Calculated properties

At the PBE level, Co [I4/mmm, no. 139] shows a ρ_calc of 8.864 g cm⁻³, a nearest-neighbor distance averaged over all atoms of 2.433 Å, a lattice constant a of 2.885 Å, a c of 2.653 Å and an average nearest-neighbor distance at the 14-coordinate Co site of 2.594 Å. As measured, Co (bct (tetragonally distorted bcc), I4/mmm) has a = 2.87, c = 2.792 Å (pseudomorphic strained film on Fe(001), up to 15 A thick, quantitative LEED). As measured, Co (hexagonal, P63/mmc) has a density of 8.8 g/cm³ (293 K).
At the PBEsol level, AuCNS [P63mc] shows a ρ_calc of 5.141 g cm⁻³, a nearest-neighbor distance averaged over all atoms of 1.514 Å, a lattice constant a of 4.050 Å, a c of 11.60 Å and a mean distance between the Au site and its first-shell neighbors of 2.053 Å.
According to PBEsol, NbMoN2 [P-3m1, no. 164] has a ρ_calc of 8.860 g cm⁻³, a nearest-neighbor distance averaged over all atoms of 2.176 Å, a lattice constant a of 2.867 Å, a c of 5.712 Å and an average nearest-neighbor distance at the 6-coordinate Nb site of 2.206 Å.
At the PBE level, CaAl2Si2-type BaMg2As2 shows a ρ_calc of 4.059 g cm⁻³, a nearest-neighbor distance averaged over all atoms of 2.853 Å, a lattice constant a of 4.517 Å, a c of 7.775 Å and an average nearest-neighbor distance at the 4-coordinate As site of 2.730 Å.
At the PBEsol level, W2TiGeSi5 [I4mm, no. 107] shows a ρ_calc of 8.422 g cm⁻³, a nearest-neighbor distance averaged over all atoms of 2.620 Å, a lattice constant a of 3.206 Å, a c of 24.11 Å and an average nearest-neighbor distance at the 10-coordinate Ti site of 2.678 Å.
According to rev-vdW-DF2, FeS [P4/nmm, no. 129] has a ρ_calc of 4.603 g cm⁻³, a nearest-neighbor distance averaged over all atoms of 2.165 Å, a lattice constant a of 3.571 Å, a c of 4.973 Å and an average nearest-neighbor distance at the 4-coordinate S site of 2.165 Å. In the lab, it shows a density of 4.3 g/cm³ (mackinawite, natural mineral, minor Ni, calculated from X-ray cell) and a = 3.675, c = 5.03 Å (mackinawite, sulfur-deficient FeS1-x, x 0.04-0.07).
According to r2SCAN, CoAl2O4 [Fd-3m] (remark: not the ground state) has a ρ_calc of 4.432 g cm⁻³, a nearest-neighbor distance averaged over all atoms of 1.920 Å, a lattice constant a of 8.094 Å and an average nearest-neighbor distance at the 6-coordinate Al site of 1.914 Å. Measurements on it find a density of 4.37 g/cm³ (293 K) and a = 8.105 Å (spinel).
According to PBE, Zn2HfGeO6 [R3, no. 146] has a ρ_calc of 7.282 g cm⁻³, a nearest-neighbor distance averaged over all atoms of 1.959 Å, a lattice constant a of 5.201 Å, a c of 13.95 Å and an average nearest-neighbor distance at the 6-coordinate Ge site of 1.934 Å.